First-principles data

Within rev-vdW-DF2, Rh(CH3C(O)CHC(CH2)O)* → Rh* + CH3C(O)CHC(CH2)O* on Rh(211) (remark: the barrier may be far too high, as the path may not begin at the reactant's lowest pose) is found to have a Rh-O bond length in the transition state (breaking bond) of 3.00 Å, an imaginary frequency of the transition state (magnitude, rigid slab) of 61 cm⁻¹, a total net Bader charge of the adsorbed species in the TS geometry of -0.72 e and a zero-point energy correction to the forward activation energy of -0.04 eV.
Within HSE06 hybrid DFT, a Ge vacancy near the interface of pseudomorphic Si0.75Ge0.25 on Si(001) (3.4 Å into the Si0.75Ge0.25 from interface 1, at a site bonded to 2 Ge + 2 Si) (remark: one site in one model; includes a wider rearrangement of the stack; this method missed its lab check; includes rebonding) is found to have a trap energy ET − Ev in Si0.75Ge0.25 band-edge reference, vertical transition -1 → -2 of 0.89 eV, a Franck-Condon relaxation energy in charge state -2 after the vertical transition from -1 of 0.24 eV, a trap energy ET − Ev in Si0.75Ge0.25 band-edge reference, vertical transition -2 → -1 of 0.46 eV, a Franck-Condon relaxation energy in charge state -1 after the vertical transition from -2 of 0.20 eV and a mass-weighted displacement ΔQ between charge states -1 and -2 of 3.8 amu^½ Å.
Within r²SCAN+rVV10, the Pt(001)/P4mm-PbTiO3(001)/Pt(001) junction in short circuit (17 cation planes thick, ending in PbO, fcc Pt strained to fit the film, abrupt single-domain model, with La in place of all the outermost cations at its top interface, polarized toward the top interface) (remark: not checked against measurements; carriers spilled into the film in r2SCAN+rVV10, so barriers and fields reflect a pinned band edge, not the interface) is found to have an out-of-plane E-field in the film (negative if depolarizing) of -4.7 MV/cm.
Within PBEsol on HSE06 geometries, N-site O in boron nitride (F-43m, #216) (charge 0, spin 1/2, about Td symmetry, nucleus: B with 3 N at 1.53 Å and 1 O at 1.65 Å, with the most spin, mean of 4 alike) (remark: this charge is never the stable one; may not be the lowest state of this charge; not fully relaxed; the cell is far too small for this state) is found to have an a_iso(¹¹B) of 2.73 MHz, an A_dip(¹¹B) (A∥ = A_iso + 2A_dip) of 2.65 MHz, an e²qQ/h for ¹¹B of 2.05 MHz and a spin-up minus spin-down electron count in the atom's Voronoi cell of 0.033 electrons.
Within rev-vdW-DF2, a vacancy of Pt beside a vacancy of Se in free-standing monolayer 1T-PtSe2 (remark: depends on the cell's size; not checked against measurements) is found to have a formation energy when neutral (from fcc Pt and solid Se) of 4.01 eV, a neutral defect formation energy (Pt-rich) of 3.57 eV and a neutral defect formation energy (Se-rich) of 3.13 eV.
the gas-phase dissociation ZrEt4 → ZrEt3 + C2H5 was studied in B2GP-PLYP-D3(BJ)//ωB97X-D3(BJ) (remark: not checked against measurements), where its bond dissociation energy D_0 equals 2.98 eV.
a-Al-Sn-Zn-O with an Al:Sn:Zn atomic ratio of 1:2:4 was studied in r2SCAN meta-GGA (remark: a learned potential made the glass; not checked against measurements), where its ⟨q_Bader⟩ of Al equals 2.58 e, its ⟨q_Bader⟩ of Sn equals 2.53 e, its ⟨q_Bader⟩ of Zn equals 1.32 e and its ⟨q_Bader⟩ of O equals -1.36 e.
Within HSE06 hybrid DFT, Hf-site Cu in HZO (Pc, #7) (spin-3/2 center of approximate C1 symmetry in the 0 charge state, polar o-phase, Hf and Zr ordered on alternate (001) planes) (remark: a lower, rearranged state exists) is found to have a total spin population on the Cu atoms of 1.03 electrons, a total spin population on the Hf atoms of -0.01 electrons, a total spin population on the O atoms of 2.00 electrons and a total spin population on the Zr atoms of -0.02 electrons.
Within r²SCAN+rVV10, AlMe2Cl adsorbed on aminated monoclinic HfO2(001), with 3.8 bridging NH2 and 3.8 bridging OH per nm² (molecular adsorption, coverage 0.95 nm⁻²) (remark: the surface is metastable, as it has a lower form) is found to have a net Bader charge of the adsorbate of 0.06 e and a shift in the local vacuum level above the surface upon adsorption of 0.72 eV.
the reaction SiClF2* → SiClF* + F* on Si-terminated NiSi2(111) was studied in harmonic transition-state theory on rev-vdW-DF2 (remark: this method missed its lab check on barriers), where its log10 of the forward rate constant in s⁻¹ at 200 °C equals 1.9, its log10 of the forward rate constant in s⁻¹ at 300 °C equals 3.7, its log10 of the forward rate constant in s⁻¹ at 400 °C equals 5.0 and its log10 of the backward rate constant in site⁻¹ s⁻¹ at 300 °C and unit coverages equals 5.8.
Within ωB97M-V//ωB97X-D3(BJ), the gas-phase reaction MoCl5 + Si(CH3)(OSiH3)3 → Mo(CH3)Cl4 + SiCl(OSiH3)3 (second reactant: a molecular model of a methyl; surface modeled: a low-k organosilicate) (remark: not checked against measurements) is found to have a ΔrH(298 K) of -17.2 kJ/mol, a reaction free energy ΔG at 100 °C and 1 bar of -28.1 kJ/mol, a reaction free energy ΔG at 200 °C and 1 bar of -30.1 kJ/mol, a reaction free energy ΔG at 300 °C and 1 bar of -32.1 kJ/mol and a reaction free energy ΔG at 400 °C and 1 bar of -33.9 kJ/mol.
Within transition-state theory on ωB97M-V//r²SCAN+rVV10, Mo(CO)6 adsorbed on a full inhibitor layer of butylphosphonic acid (bound by BuPO3H2 + OH* → PC4H10O3* + H2O; 5.4 per nm²), less one molecule per cell, on a-Al2O3 with a surface OH coverage of 7.2 per nm² (1.11 nm² supercell) (remark: not checked against measurements; one patch of a glass that a learned potential made; the reference layer relaxed to a lower form; the slab has a lower form; with estimated vibrations) is found to have an activation energy for molecular desorption from the Arrhenius equation at 250 °C of 0.60 eV, a base-10 logarithm of the rate constant for desorption of the intact molecule in s⁻¹ at 150 °C of 9.3, a base-10 logarithm of the rate constant for desorption of the intact molecule in s⁻¹ at 250 °C of 10.7 and a base-10 logarithm of the rate constant for desorption of the intact molecule in s⁻¹ at 350 °C of 11.6.
Within r2SCAN meta-GGA, an O atom (bonded to 2 In and 1 Ga; to 3 In and 1 Ga without the defect; 3.34 Å from the defect) at interstitial H (charge -1; as a hydroxyl; nearest metals Zn at 2.4 Å, In at 2.7 Å, In at 2.8 Å, Ga at 2.8 Å and Ga at 3.0 Å) in amorphous indium gallium zinc oxide with an atomic ratio of In:Ga:Zn = 1:3:2 (remark: not checked against measurements; a learned potential made the glass; it may ionize in a larger cell; metals trap two of the electrons, and in HSE06 such forms are almost never as stable as charge +1; without the cell's charged background, about 0.2 eV higher per unit of positive charge; with the core hole its sign may differ) is found to have an O 1s binding energy shift in the initial-state approximation, relative to the O mean in the pristine film of -0.32 eV and an initial-state contribution to the O 1s binding energy shift, referenced to the same atom with no defect present of -0.36 eV.
Within B3LYP-D4/C-PCM, the first intermediate in the aqueous cleavage of the Ge-Ge bond of Ge(GeH3)(OH)2-GeH3 (a cluster model of germanium) by water (3 further explicit waters, in pure water, associative path; at this point: adduct) is found to have a germanium–germanium separation along the bond to the leaving group of 2.442 Å.
Within ωB97M-V//ωB97X-D3(BJ), the gas-phase dissociation InMeI⁺ → InI⁺ + CH3 (remark: not checked against measurements) is found to have a ΔE of dissociation at 0 K of 2.79 eV.
An ordered monolayer of the phosphonic acid C12H11O3P (R-PO(OH)2 → RPO3H* + ½ H2, R = biphenyl-4-yl) on (100) face of bare copper (Γ = 4.51 molecules nm⁻², 2/cell) was studied in rev-vdW-DF2 (remark: this kind of calculation missed its lab check; such tilts were far too large), where its average tilt of the tails away from the perpendicular to the surface equals 9.5 deg.